First-principles data

When a neutral In vacancy (13-fold site) in Pd5In6 (C2/m) (33-atom cell) is calculated with r²SCAN+D3(BJ)-ATM, the near-Fermi-level density of states (DOS, window half-width ≈ 0.4 eV) is 0.351 states/eV per atom.
We ran AM05+U+SOC on rhombohedral Sr2Ir3Rh intermetallic (No. 166) and found that its near-Fermi-level density of states (DOS, window half-width ≈ 0.4 eV) is 0.975 states/eV per atom.